Calculated properties

Compound  Symmetry  Case  Method  Remark  Result
amorphous Ga2O3  -  O atom (bonded to 3 Ga; 2.40 Å from the defect) (the higher in shift of 2 such) at an O vacancy holding two H (charge 0; as two H on metals; the missing O was bonded to 4 Ga; nearest metals Ga at 1.8 Å, Ga at 2.1 Å, Ga at 2.2 Å, Ga at 2.3 Å and Ga at 3.2 Å)  r2SCAN meta-GGA  not checked against measurements; a learned potential made the glass; with the core hole its sign may differ  ΔE$_B$(O 1s, initial state) with respect to the pristine-film O average 0.10 eV; defect-induced initial-state shift in the O 1s binding energy of the same atom 0.38 eV
SiO$_2$ in the amorphous state  -  one N2 molecule  transition-state theory on PBE0-D3(BJ) on r²SCAN+rVV10 geometries  not checked against measurements; a learned potential made the glass; uncertain by an order of magnitude or more  5-cell median of log₁₀ permeability at 25 °C in the dilute limit, with permeability in mol·m/(m²·s·Pa) -31.1; 5-cell median of log₁₀ permeability at 200 °C in the dilute limit, with permeability in mol·m/(m²·s·Pa) -25.2; 5-cell median of log₁₀ permeability at 400 °C in the dilute limit, with permeability in mol·m/(m²·s·Pa) -22.1; 5-cell median of log₁₀ permeability at 900 °C in the dilute limit, with permeability in mol·m/(m²·s·Pa) -18.9
molybdenum replacing one aluminum atom in the outermost layer of the (110) surface of RhAl terminated by aluminum and rhodium  -  -  RPBE on rescaled rev-vdW-DF2 geometries  the same calculation in rev-vdW-DF2 missed its lab check on pure metals  energy to replace one aluminum atom with molybdenum using the elemental solids as reservoirs 2.84 eV; energy of segregation from the corresponding site 4.3 Å deep to this site (negative if favorable) -0.53 eV
the gas-phase dissociation Rh(PF3)2 → Rh(PF3) + PF3  -  -  r²SCAN-D4//ωB97X-D3(BJ)  not checked against measurements  bond strength (BDE, 0 K) 1.81 eV
bixbyite In2O3  Ia-3  W on In's site, on the 24d site with 6 O neighbours at a mean 2.19 Å  DD-RSH-CAM  a lower state may be missing; spin-orbit coupling matters here, and is left out; less sure for a partly filled d or f shell; the host's gap may be too wide  ε(2+/3+) − E$_v$ 3.14 eV; E$_c$ − ε(2+/3+) 0.53 eV
H–I bond scission of HI* to H* + I* over Mo(321)  -  -  optB88-vdW//rev-vdW-DF2  the same calculation in rev-vdW-DF2 missed its lab check; the saddle is mainly another motion than the bond's breaking  reaction barrier measured from the adsorbed reactant 0.11 eV; transition-state energy relative to the gas-phase reactant -0.85 eV
cubic copper  Fm$\bar{3}$m  interstitial C-C pair, 108-site supercell  r2SCAN meta-GGA  -  pair separation r(C–C) for the most stable structure identified 3.79 angstrom
Ru(C2H5)Cp(CO)2 adsorbed on Ru(0001) precovered with 1.9 (Cp) per nm²  -  1.59 nm² cell  rev-vdW-DF2  this method missed its lab check on clean surfaces  adsorption energy (negative values indicate binding) -2.80 eV; E$_{ads}$ − E$_{ads}$(clean surface), positive if weaker 0.01 eV
the gas-phase dissociative ionization e⁻ + Rh(OMe)3 → Rh(OMe)2⁺ (rearranged) + OCH3 + 2 e⁻  -  -  PBE0-D3(BJ)//ωB97X-D3(BJ)  not checked against measurements  thermochemical reaction threshold ΔE(0 K) 9.31 eV
hexagonal rhodium monotelluride  P6$_3$/mmc  -  r²SCAN with spin–orbit coupling + Boltzmann transport  the same calculation in r2SCAN missed its lab check  EMFP at 295 K, ∥ a (ρλ product / phonon-limited resistivity) 4.30 nm; λ$_c$ at 295 K, electron mean free path from (ρλ)_c/ρ$_{ph}$,c 3.45 nm; current-weighted average electronic mean free path in the a direction at 295 K 4.58 nm; current-weighted average electronic mean free path in the c direction at 295 K 4.17 nm
O adatom on Pd(111)  -  -  transition-state theory on PBEsol  the same calculation in r2SCAN+rVV10 missed its lab check on barriers  single-path hopping rate in the most favorable direction at 25 °C 480 s⁻¹; single-path hopping rate in the most favorable direction at 100 °C 56000 s⁻¹; single-path hopping rate in the most favorable direction at 250 °C 1.3e+07 s⁻¹; single-path hopping rate in the most favorable direction at 400 °C 2.5e+08 s⁻¹
tetragonal P42/nmc ZrO$_2$ with Ga substituting 6.25% of the cation sites and charge-compensating vacancies on 1.56% of the O sites  -  clamped to the polar phase's (111) plane at +1% biaxial strain, in its own lowest orientation, one quasi-random Zr30Ga2O63 cell  r²SCAN+rVV10  -  mean Bader charge on Ga atoms 1.98 e; mean Bader charge on Zr atoms 2.69 e; mean Bader charge on O atoms -1.34 e
Ge(100)-(2×1), with one OH and one H on each dimer, and every OH on the same side of the row  -  reaction O-H* + Hf(NEtMe)4 → O-Hf(NEtMe)3* + HNEtMe (first ligand exchange), 1.28 nm² cell  HSE06-D3(BJ)//r²SCAN+rVV10  not checked against measurements  ΔE$_{rxn}$ from the separated reactants to the separated products -1.78 eV; reaction energy for the lowest-energy site found, between separated reactants and separated products -1.80 eV; pre-desorption reaction energy, from separated reactants to adsorbed products -2.34 eV; energy required to desorb the gaseous product 0.56 eV
cubic carbon  Fd$\bar{3}$m  magnesium–arsenic defect pair ($\mathrm{Mg_{C}}$–$\mathrm{As_{C}}$), in its lowest form at each charge  r2SCAN meta-GGA  -  ε(-/0) − E$_v$ 2.78 eV; dε(0/-1)/dP, referenced to the VBM 7 meV/GPa; rate of change with pressure of E$_C$ − E$_T$ for the (0/-1) level -2 meV/GPa
interstitial H at the coincidence interface of C54 TiSi2(001) with Ti-terminated TiN(111)  -  one solute atom per 1.38 nm², matched at 7:19 surface cells, rotated by 4.2°, TiN strained by -3.1% and -3.6%, with a the shortest axis and c the longest  DFT (PBEsol)  not checked against measurements; an idealized interface, with no sites tried inside the TiN; the host has moments that may be an artifact; the interface was relaxed in a higher electronic state  segregation energy of the most favorable segregation site, with respect to an interstitial site in bulk TiSi$_2$ (negative for binding) -0.97 eV
oxygen vacancy with incorporated nitrogen near the interface between amorphous HfO$_2$ and the amorphous In$_2$O$_3$ beneath it  -  0.0 Å into the amorphous HfO2 from interface 1  TASK  one site in one model; includes a wider rearrangement of the stack; the same calculation in HSE06 missed its lab check  +4/+3 CTL referenced to the VBM of amorphous In$_2$O$_3$ 0.99 eV; +3/-1 CTL referenced to the VBM of amorphous In$_2$O$_3$ 0.90 eV
hydrogen-passivated Si(100)-2×1 surface with a single H on every dimer atom  -  Si atom (in H2ISi; bonded to 2 H and I, and to Si of the surface) of the adsorbed product of the step Si-H* + SiH2I2 → Si-SiH2I* + HI, coverage 0.85 per nm²  PBEsol ΔSCF on r²SCAN+rVV10 geometries  not checked against measurements; the product may have lower forms  chemical shift of the silicon 2p3/2 binding energy relative to Si with 2 H and 2 I neighbours in SiH$_2$I$_2$ vapour -2.62 eV
AlEt3 adsorbed on hydroxylated monoclinic ZrO2(-111), with 4.5 bridging OH per nm²  -  coverage 0.75 per nm², intact  r²SCAN+rVV10  not checked against measurements; counts from the monomer, though the vapour can be largely dimers; a bond of the surface opens  E$_{ads}$ (negative for stable adsorption) -2.24 eV
gaseous TaF4(NHtBu)⁻  -  doublet, anion of: (tert-butylamido)tetrafluorotantalum  ωB97X-D3(BJ)  -  max. Hirshfeld spin on any one F atom 0.06; Hirshfeld spin population on the tert-butylamido ligand 0.08
hexagonal wurtzite ZnO(0001) surface hydroxylated with 5.6 bridge-bonded OH per nm²  -  reaction O-ZnEt* + O3 → O-Zn(CH2CH2-OOOH)* (oxidant's insertion; following O-H* + ZnEt2 → O-ZnEt* + C2H6; the grafted Zn is bonded to one O and one OH of the surface), 1.08 nm² cell  transition-state theory on r²SCAN+rVV10  not checked against measurements; a higher saddle may lie on the way; a spin crossing wasn't calculated; an electron probably moves on adsorption; its electronic state is in doubt; one determinant describes ozone poorly; the polar slab has an unscreened field; the surface has already gained unpaired spins  base-10 logarithm of the rate constant (s⁻¹) at 100 °C, with the adsorbed state as the initial state -0.5; base-10 logarithm of the rate constant (s⁻¹) at 200 °C, with the adsorbed state as the initial state 2.4; base-10 logarithm of the rate constant (s⁻¹) at 300 °C, with the adsorbed state as the initial state 4.2; base-10 logarithm of the rate constant (s⁻¹) at 400 °C, with the adsorbed state as the initial state 5.6
hydrogen interstitial (H_i) in a-InGaZnO$_4$ quenched at a rate of 3 K/ps  -  168-atom sample no. 7  HSE06 + transition-state theory with r²SCAN prefactors  a learned potential made the glass; the activation energy is too high, to judge by measurements  E$_a$ of defect diffusion in charge state +1, 100–400 °C 0.99 eV; log10 of the diffusion prefactor in cm²/s (charge +1, 100 to 400 °C) -1.5
zinc-blende InP  F-43m  Si on In's site next to a vacancy of In, charge -2, Cs symmetry, local vibrational mode: the highest of 6 found about its light atoms, mainly a stretch of P-Si  r2SCAN meta-GGA  further local modes may be missing  mode frequency (harmonic) 443 cm⁻¹; vibrational wavenumber in the harmonic approximation using a cell with 64 sites and a single k point 447 cm⁻¹; harmonic frequency with the defect's ²⁸Si replaced by ³⁰Si 434 cm⁻¹
the reaction O2* → 2 O* on Ir(111) precovered with 1.9 acac per nm²  -  1.61 nm² cell, acac: acetylacetonate  RPBE//rev-vdW-DF2  not checked against measurements; an adsorbed state may be short-lived  ΔE$_{rxn}$ (species adsorbed separately) -2.39 eV
bare Al(111)  -  recoil ejection of Al from the surface, kick 50° from the outward normal at a random open azimuth to the Al atom, which has 9 Al-Al bonds to the surface and is outermost, 0.83 nm² cell at 0 K  r²SCAN molecular dynamics  this method missed its lab check on differences between elements' cohesive energies; it probably has to squeeze past another atom; from the kinematics of one elastic head-on hit from behind, so not a sputtering threshold  minimum incident He ion energy to reach the recoil threshold 14.2 eV; minimum incident Ne ion energy to reach the recoil threshold 6.52 eV; minimum incident Ar ion energy to reach the recoil threshold 6.64 eV; minimum incident Kr ion energy to reach the recoil threshold 8.67 eV; minimum incident Xe ion energy to reach the recoil threshold 11.3 eV; threshold electron energy for knock-on ejection 73.3 keV